Computed values

## Sn4S5Se3 [P3m1, no. 156], neutral S vacancy (site 1 of 5), 36-atom host supercell, chemical potentials taken from the elemental phases
LDA results
ΔE_f: 1.6 eV

## TiHfCN [R3m], neutral C vacancy, 64-atom cell, from the pure elements
r²SCAN results
remark: doubtful
ΔE_f: 2.0 eV

## Sb4SSe5, neutral Se vacancy (site 2 of 3) in a sheet, 20-atom cell, from the pure elements
GGA-PBE results
remark: doubtful: it includes the strain energy of another functional's geometry
ΔE_f: 1.3 eV

## Zn2Ga3AlO8 [R-3m, no. 166], neutral O vacancy (next to 3 Ga and 1 Zn), 28-atom host supercell, chemical potentials taken from the elemental phases
RPBE results
remark: doubtful: it includes the strain energy of another functional's geometry
ΔE_f: 4.2 eV

## delta-hafnium nitride, neutral interstitial C atom, 32-atom supercell, Hf-rich conditions
GGA-PBE results
remark: doubtful: it includes the strain energy of another functional's geometry
ΔE_f: 4.3 eV

## In2Al3As2Sb3 [Cm, no. 8], neutral Al vacancy (site 1 of 3), 30-atom host supercell, chemical potentials taken from the elemental phases
GGA-PBEsol results
remark: doubtful
ΔE_f: 2.6 eV

## 6H-germanium carbide, neutral Ge self-interstitial, 36-atom supercell, C-rich conditions
GGA-PBE results
remark: doubtful
ΔE_f: 7.4 eV

## Mg2TiGeO6 [R3], neutral Ge-on-Mg antisite (site 1 of 2), 40-atom cell, from the pure elements
r²SCAN results
remark: doubtful: it includes the strain energy of another functional's geometry
ΔE_f: 5.5 eV

## GaN (gallium nitride), neutral Ga vacancy, 36-atom supercell, N-rich conditions
GGA-PBEsol results
remark: doubtful
ΔE_f: 6.4 eV

## Ge3Si3N8 [R3, no. 146], neutral N vacancy (next to 3 Si), 28-atom host supercell, chemical potentials taken from the elemental phases
MACE-MPA-0+D3(BJ) (machine-learned potential) results
ΔE_f: 4.6 eV

## Fe7Ru [Im-3m, no. 229], neutral Ru vacancy, 32-atom supercell, Ru-rich conditions
GGA-PBEsol results
ΔE_f: 1.8 eV

## Sn3Ge3N8 [R-3m, no. 166], neutral N self-interstitial, 28-atom host supercell, chemical potentials taken from the elemental phases
MACE-MPA-0 (machine-learned potential) results
ΔE_f: 2.8 eV